First-principles data

* Ti5Nb3 (space group Pm): DFT (r2SCAN) (remark: doubtful: it includes the strain energy of another functional's geometry) E_form 0.12 eV per atom